Computed values

Calculations on a (100)-oriented surface of GdFeO3-type TiYO3 (8.6 Å slab) with GGA-PBE yield a mean distance to the nearest neighbour of 2.016 Å, a distance between the film's outermost nuclei of 7.478 Å and a shortest distance between two atoms of 1.846 Å.

Calculations on a (001)-oriented surface of α-Ti3O5 (5.0 Å slab) with GGA-PBEsol yield a mean distance to the nearest neighbour of 1.850 Å, a distance between the film's outermost nuclei of 3.104 Å and a shortest distance between two atoms of 1.783 Å.